First-principles data

We ran DFT (PBEsol) on Sr2RuRhSi2 in P-4m2 and found that its compression modulus is 36 GPa.
When the La-Co compound LaCo2 in P6/mmm is calculated with HISS (remark: doubtful: the cells may be in different spin or electronic states, so their differences needn't come from the stated change), the net magnetic moment μ is 0.79 μB per atom.
We ran hybrid DFT (HSE06) on a (100) film of PdAu4Ag3 (about 10 Å thick ({110} on the underlying tetragonal axes), with Li for the outermost Ag) and found that its calculated E_gap is 0.00 eV.
When CoTi3Zr3SeS in P-6 is calculated with PBEsol+DMFT, the long-time d-shell moment in the paramagnet (maximum over sites) is 0.165 μB, the largest instantaneous d-electron local moment is 1.621 μB and the effective mass enhancement is 1.145.
When Co substituting for Ir (site 2 of 3) in La4Ir3Ga in Pmm2 (1 in 12) is calculated with DFT (r2SCAN), the unit cell dimension a is 4.082 Å, the b is 4.509 Å, the cell parameter along the c axis is 10.76 Å, the mean dopant-site bond length (CN = 9) is 2.994 Å and the change in cell volume per atom is -0.674 %.
When the (110) surface of Ba2Ca3Ag2 in C2/m (4.2 Å film) is calculated with DFT (PBEsol), the electronic DOS in a window of about ±0.2 eV centered on the Fermi energy is 0.906 states/eV per atom.
When a neutral La-on-Nb antisite in La2NbO5 in I4/m (32-atom cell, from the pure elements) is calculated with hybrid DFT (HSE06) (remark: doubtful: it includes the strain energy of another functional's geometry), the formation enthalpy is 1.02 eV.
When ZrVN2 (zirconium vanadium nitride) in P3m1 is calculated with MS0, the ΔHf is -1.34 eV per atom.
When substitutional nickel on the cadmium site (Ni_Cd) in cinnabar-type cadmium(II) telluride (Ni doping level: 8.33%) is calculated with HISS (remark: doubtful), the net spin magnetic moment per cell is 2 μB and the maximum site-projected spin moment is 1.617 μB.
When a (10-10)-oriented surface of Au-Ag compound Au2Ag7 in P-62m (film thickness 13.7 Å) is calculated with r2SCAN+SOC, the work function φ is 4.51 eV.
When MgZnO2 (magnesium zinc oxide) in Pmc21 is calculated with DFT (r2SCAN), the unit cell dimension a is 3.260 Å, the b is 11.25 Å and the cell parameter along the c axis is 5.153 Å.
When Sn3GeSi9C in Cm is calculated with PET-OMat-S (machine-learned potential), the compression modulus is 71 GPa.
When the K-Cd-Sn compound K2CdSn in Cmcm is calculated with HISS, the calculated widest band gap in the vicinity of the Fermi level is 0.324 eV and the calculated gap between the highest occupied and lowest unoccupied levels is 0.324 eV.
When substitutional gold on the ruthenium site (Au_Ru) in Ru-Fe-Al compound Ru2FeAl in R-3m (1-in-16 replacement) is calculated with DFT (r2SCAN) (remark: doubtful: it includes the strain energy of another functional's geometry), the substitutional energy is 0.52 eV.
When substitutional carbon on the oxygen site (C_O) (6-fold site) in orthorhombic potassium niobium oxide (1-in-18 replacement) is calculated with DFT (r2SCAN), the unit cell dimension a is 3.967 Å, the b is 5.773 Å, the cell parameter along the c axis is 5.792 Å, the average nearest-neighbor distance at the doped site is 2.150 Å and the change in cell volume per atom is 1.928 %.
We ran HISS+SOC on Ba2SnTe3 (barium tin telluride) in P-3m1 and found that its calculated E_gap is 1.91 eV.
When the Fe-Co-Sn compound FeCoSn2 in P4/mmm is calculated with PBEsol+DMFT, the long-time d-shell moment in the paramagnet (maximum over sites) is 0.984 μB, the largest instantaneous d-electron local moment is 1.876 μB and the effective mass enhancement is 2.419.
We ran PBEsol+U on substitutional cobalt on the calcium site (Co_Ca) in davemaoite (monocalcium silicate) in Pm-3m (Co doping level: 25%) and found that its net spin magnetic moment per cell is 3 μB.
We ran MVS on a neutral niobium-on-tungsten antisite (Nb_W) in trirutile WNbLiO6 (36-site supercell) and found that its calculated widest band gap in the vicinity of the Fermi level is 3.020 eV and its calculated gap between the highest occupied and lowest unoccupied levels is 0.000 eV.
When a (100)-oriented surface of Ti-Ni-Cu compound TiNi5Cu2 in I4/mmm (film thickness 3.6 Å) is calculated with DFT (r2SCAN), the electronic DOS in a window of about ±0.2 eV centered on the Fermi energy is 1.004 states/eV per atom.
We ran hybrid DFT (HSE06) on the (100) surface of ScPt2Zn in I-4m2 (7.6 Å film) and found that its calculated E_gap is 0.00 eV.
When a neutral Zn vacancy in CaAgZn4 in F-43m (24-atom cell, from the pure elements) is calculated with DFT (PBEsol), the formation enthalpy is 0.27 eV.
When the Mg-Zr-Sc-Ru compound MgZr2ScRu2 in I4mm is calculated with PET-MAD-S 1.6 (machine-learned potential), the transverse sound velocity vt of the polycrystalline aggregate is 2.738 km s⁻¹ and the Debye temperature from elastic constants is 340.3 K.
When substitutional selenium on the oxygen site (Se_O) in scandium oxide fluoride in P41212 (1-in-16 replacement) is calculated with DFT (LDA) (remark: doubtful: it includes the strain energy of another functional's geometry), the substitutional energy is 5.49 eV.